Simulation summary

[r2SCAN with spin-orbit coupling, self-consistent] CoFe7Hf4 [P-3m1]: MAE per unit volume K in r2SCAN with self-consistent spin-orbit coupling = 1.94 MJ/m³, self-consistent r2SCAN magnetic anisotropy energy per magnetic atom = 0.262 meV
[r2SCAN with spin-orbit coupling, self-consistent] nickel selenide [P4/nmm]: MAE per unit volume K in r2SCAN with self-consistent spin-orbit coupling = -0.76 MJ/m³, self-consistent r2SCAN magnetic anisotropy energy per magnetic atom = -0.168 meV
[r2SCAN with spin-orbit coupling, self-consistent] MgMn3Te6 [P-31c]: MAE per unit volume K in r2SCAN with self-consistent spin-orbit coupling = 4.25 MJ/m³, self-consistent r2SCAN magnetic anisotropy energy per magnetic atom = 2.428 meV
[r2SCAN with spin-orbit coupling, self-consistent] Th3Fe14Be [P-62m]: MAE per unit volume K in r2SCAN with self-consistent spin-orbit coupling = 2.82 MJ/m³, self-consistent r2SCAN magnetic anisotropy energy per magnetic atom = 0.342 meV
[r2SCAN with spin-orbit coupling, self-consistent] Cr2MnTe6V [I41/amd]: MAE per unit volume K in r2SCAN with self-consistent spin-orbit coupling = 0.10 MJ/m³, self-consistent r2SCAN magnetic anisotropy energy per magnetic atom = 0.045 meV
[r2SCAN with spin-orbit coupling, self-consistent] AsMn4Po3 [P-6m2]: MAE per unit volume K in r2SCAN with self-consistent spin-orbit coupling = 0.89 MJ/m³, self-consistent r2SCAN magnetic anisotropy energy per magnetic atom = 0.268 meV